{"formula": "SiTe (silicon monotelluride)", "sg": "Imma", "case": "using the SiSe cell parameters", "xc": "rev-vdW-DF2", "DOS within ~0.2 eV of E_F [states/eV per atom]": 0.266, "⟨v_F⟩ [10⁵ m/s]": 4.528}
{"formula": "SrLu2HfO6", "sg": "R-3", "case": "(0001) in-plane biaxial strain of +1%", "xc": "PBEsol", "CBM effective mass [m_e]": 0.43}
{"formula": "Pt7Ge", "sg": "Fm-3m", "xc": "PBEsol", "DOS within ~0.2 eV of E_F [states/eV per atom]": 1.085, "shear modulus (VRH average) [GPa]": 56.94, "isotropic Young's modulus in the Voigt–Reuss–Hill (VRH) scheme [GPa]": 159.2, "C11 [GPa]": 323.9, "C12 [GPa]": 228.9, "C44 [GPa]": 64.30}
{"formula": "Ni2Cu4Al9", "sg": "P-3m1", "case": "under an applied pressure of 15 GPa", "xc": "PBEsol", "DOS within ~0.4 eV of E_F [states/eV per atom]": 0.214}
{"formula": "ordered Ga0.2In0.6Al0.2N", "sg": "Imm2", "xc": "SevenNet-l3i5 (machine-learned potential)", "shear modulus (VRH average) [GPa]": 62.32, "isotropic Young's modulus in the Voigt–Reuss–Hill (VRH) scheme [GPa]": 163.4, "Poisson's ratio (Hill)": 0.311, "H_V (empirical estimate) [GPa]": 9.410, "polycrystalline P-wave velocity [km s⁻¹]": 6.124, "transverse acoustic velocity v_T in polycrystalline form [km s⁻¹]": 3.206}
{"formula": "C6Br6", "sg": "P21/c", "case": "-0.75% biaxial strain in the (100) plane", "xc": "rVV10", "CBM effective mass [m_e]": 0.55}
{"formula": "SnSSe", "sg": "Pbcm", "xc": "HSE06+D3(BJ)", "remark": "doubtful: it includes the strain energy of another functional's geometry", "total energy minus that of the Ima2 configuration in which 71% of pairs are unlike [meV/atom]": -5.388}
{"formula": "thortveitite (scandium disilicate)", "xc": "r2SCANh", "computed E_g [eV]": 6.0}
{"formula": "In2CuGeO5", "sg": "P3m1", "xc": "LDA", "remark": "doubtful: it includes the strain energy of another functional's geometry", "formation energy [eV/atom]": -1.3}
{"formula": "PdNi2BiIn6", "sg": "Pm", "xc": "r2SCAN", "volume per atom [A^3/atom]": 22}
{"formula": "Pb2HgS2Cl2", "sg": "C2/m", "xc": "r2SCAN", "hole conductivity effective mass (directional harmonic mean) [m_e]": 2.183}
{"formula": "Pb5ZnSe6", "sg": "C2/m", "xc": "r2SCAN", "hole conductivity effective mass (directional harmonic mean) [m_e]": 0.345}
{"formula": "BaCdNH", "sg": "P63mc", "xc": "r2SCAN", "strong-absorption onset (α = 10 μm⁻¹) [eV]": 2.716, "reflectance at 589 nm [%]": 24.20, "refractive index at 589 nm": 2.920, "extinction coefficient k at 589 nm": 0.205, "extinction coefficient k at 193 nm": 1.186}
{"formula": "Ta3NbW2Pt2", "sg": "Pmm2", "xc": "r2SCAN", "DOS within ~0.2 eV of E_F [states/eV per atom]": 0.740}
{"formula": "anatase-type SnO2", "sg": "I41/amd", "xc": "rigid-ion Morse (force field)", "shear modulus (VRH average) [GPa]": 67.05, "isotropic Young's modulus in the Voigt–Reuss–Hill (VRH) scheme [GPa]": 177.5, "ΔE (vs. Pbca phase) [meV/atom]": 38.53, "Poisson's ratio (Hill)": 0.324, "polycrystalline P-wave velocity [km s⁻¹]": 6.389, "transverse acoustic velocity v_T in polycrystalline form [km s⁻¹]": 3.260, "experiment": "SnO2 (P42/mnm): shear modulus 101.7 GPa, Young's modulus 263 GPa (298 K), Poisson's ratio 0.29 (298 K); SnO2 (cassiterite, P42/mnm): transverse speed of sound 3.4 km/s; SnO2 (rutile, P42/mnm): longitudinal speed of sound 7.14 km/s (polycrystal)"}
{"formula": "ScPt6Zn", "sg": "P4/mmm", "xc": "SCAN+rVV10", "volume per atom [A^3/atom]": 15}
{"formula": "Hf5AlRh4", "sg": "P4/mmm", "case": "under an applied pressure of 3 GPa", "xc": "PBEsol", "DOS within ~0.2 eV of E_F [states/eV per atom]": 0.781}
{"formula": "ordered Hg0.25Cd0.75S0.875Se0.125", "sg": "P3m1", "xc": "r2SCAN", "computed E_g (direct) [eV]": 0.712}
{"formula": "CrCu2", "sg": "I4/mmm", "xc": "HSE06", "remark": "not the ground state; doubtful", "formation energy [eV/atom]": 0.7}
{"formula": "CdZrSi2O7", "sg": "C2", "xc": "HSE06", "formation energy [eV/atom]": -2.8}
{"formula": "Ge2Bi2S5", "sg": "P3m1", "case": "P3m1 ordering, 21% unlike pairs", "xc": "LDA", "remark": "doubtful: it includes the strain energy of another functional's geometry", "total energy minus that of the P-3m1 configuration in which 29% of pairs are unlike [meV/atom]": 46.59}
{"formula": "Ca2SbI", "sg": "P3m1", "xc": "SCAN", "formation energy [eV/atom]": -1.4}
{"formula": "Mg2ZrTiO6", "sg": "R3", "case": "+1.2% biaxial strain in the (11-20) plane", "xc": "r2SCAN", "lattice strain perpendicular to the (11-20) planes [%]": -0.905}
{"formula": "Hg2Zn5S4Se3", "sg": "R3m", "xc": "HSE06", "formation energy [eV/atom]": -0.7}